First-principles data

Within PBE+U, K$_{2}$CoMnF$_{7}$ [Imma] is found to have a unit-cell parameter a of 7.752 Å, a b lattice parameter of 10.85 Å and a unit-cell parameter c of 8.044 Å.
Within DFT-LDA, MnFe$_{2}$Pt$_{4}$Ni$_{5}$ [Pmm2] (-2% biaxial strain in the (100) plane) is found to have a unit-cell parameter a of 3.709 Å, a b lattice parameter of 3.567 Å, a unit-cell parameter c of 10.76 Å, a crystallographic density D$_{x}$ of 14.46 g/cm3, an average nearest-neighbour interatomic distance of 2.505 Å and a minimum first-shell coordination distance d$_{min}$ of Fe of 2.489 Å.
Within GGA-PBEsol, MnRhNiSn [F-43m] (at 20 GPa) is found to have a unit-cell parameter a of 5.925 Å, a crystallographic density D$_{x}$ of 10.71 g/cm3, an average nearest-neighbour interatomic distance of 2.565 Å, a minimum first-shell coordination distance d$_{min}$ of Sn of 2.565 Å, a distance from Sn to its farthest first-shell neighbor of 2.565 Å and a ΔV/V of -8.641 %.
Within GGA-PBEsol, Hf$_{2}$Ti$_{3}$N$_{5}$ [Immm] is found to have a unit-cell parameter a of 3.067 Å, a b lattice parameter of 4.348 Å, a unit-cell parameter c of 15.30 Å, a crystallographic density D$_{x}$ of 9.290 g/cm3 and an average nearest-neighbour interatomic distance of 2.136 Å.
Within GGA-PBEsol, PbCaTi$_{2}$O$_{6}$ [R3m] (-1% biaxial strain in the (0001) plane) is found to have a unit-cell parameter a of 5.442 Å, a unit-cell parameter c of 13.75 Å, a crystallographic density D$_{x}$ of 6.199 g/cm3, an average nearest-neighbour interatomic distance of 1.986 Å, a minimum first-shell coordination distance d$_{min}$ of O of 1.861 Å and a distance from O to its farthest first-shell neighbor of 2.046 Å.
Cu$_{2}$Cd$_{3}$P$_{10}$ [R3m] was studied in GGA-PBEsol, where its unit-cell parameter a equals 7.386 Å, its unit-cell parameter c equals 17.96 Å, its crystallographic density D$_{x}$ equals 4.544 g/cm3, its average nearest-neighbour interatomic distance equals 2.274 Å, its minimum first-shell coordination distance d$_{min}$ of P equals 2.184 Å and its distance from P to its farthest first-shell neighbor equals 2.300 Å.
Within GGA-PBE, TaWCo$_{4}$ [F-43m] (no spin) is found to have a unit-cell parameter a of 6.673 Å, a crystallographic density D$_{x}$ of 13.43 g/cm3 and an average nearest-neighbour interatomic distance of 2.492 Å.
Ge$_{5}$Si [P3m1] (-2% biaxial strain in the (0001) plane) was studied in GGA-PBEsol, where its unit-cell parameter a equals 3.911 Å, its unit-cell parameter c equals 9.842 Å, its crystallographic density D$_{x}$ equals 4.983 g/cm3, its average nearest-neighbour interatomic distance equals 2.408 Å, its minimum first-shell coordination distance d$_{min}$ of Si equals 2.396 Å and its distance from Si to its farthest first-shell neighbor equals 2.401 Å.